DFT results

According to PBE, Li<sub>3</sub>Te<sub>4</sub>TaO<sub>12</sub> in P1 ((001) plane strained biaxially by -0.75%) has a CBM effective mass of 1.45 mₑ.
According to r2SCAN, InAlO3 in P63/mmc has a CBM effective mass of 0.29 mₑ.
According to optB88-vdW, Ti<sub>3</sub>GeO<sub>8</sub> in P3m1 ((11-20) plane strained biaxially by +2%) has a CBM effective mass of 1.37 mₑ.
At the PBE level, GeSi<sub>2</sub>O<sub>6</sub> in C2 (shear strain of +1.5% between the [100] and [010] directions) shows a CBM effective mass of 0.54 mₑ.
At the rev-vdW-DF2 level, Mg<sub>3</sub>H<sub>4</sub>O<sub>5</sub> in P-3m1 shows a CBM effective mass of 0.44 mₑ.
According to PBEsol, Zr<sub>2</sub>Pb<sub>4</sub>Sb<sub>2</sub>O<sub>13</sub> in Imm2 (under 9 GPa) has a CBM effective mass of 0.33 mₑ.
At the rev-vdW-DF2 level, ordered GeS<sub>0.25</sub>Se<sub>0.5</sub>Te<sub>0.25</sub> in Pm (uniaxially strained by -0.5% along [010]) shows a CBM effective mass of 0.25 mₑ.
According to SCAN, GaIn<sub>4</sub>ScN<sub>6</sub> in P3m1 has a CBM effective mass of 0.13 mₑ.
According to GLLB-SC, cubic SnCsBr<sub>3</sub> in Pm-3m ((110) plane strained biaxially by +1%) (remark: doubtful: the result may have an error that comes from the set-up or the analysis) has a CBM effective mass of 0.18 mₑ.
According to r2SCAN, Cd<sub>3</sub>PbSe<sub>4</sub> in R3m has a CBM effective mass of 0.24 mₑ.
At the PBEsol level, Cd<sub>3</sub>Mg<sub>3</sub>SeTe<sub>5</sub> in P3m1 ((10-10) plane strained biaxially by +2.4%) shows a CBM effective mass of 0.11 mₑ.
According to vdW-DF2, ordered Mg<sub>0.5</sub>Zn<sub>0.5</sub>SiN<sub>2</sub> in Pc (+2.4% [010] uniaxial strain, lateral dimensions fixed) has a CBM effective mass of 0.33 mₑ.
At the LDA level, InAlP2 in P-4m2 shows a CBM effective mass of 0.24 mₑ.
According to rev-vdW-DF2, ordered MoSe<sub>0.75</sub>Te<sub>1.25</sub> in Pm ((001) plane strained biaxially by -3%) (remark: doubtful) has a CBM effective mass of 0.44 mₑ.
According to r2SCAN, CaKCO<sub>3</sub>F in P-6m2 ((0001) plane strained biaxially by +2%) has a CBM effective mass of 0.61 mₑ.
According to PBEsol, ordered In<sub>0.2</sub>Ga<sub>0.4</sub>Al<sub>0.4</sub>P in R3m (under biaxial strain of +3% in the (11-20) plane, other dimensions fixed) has a CBM effective mass of 0.10 mₑ.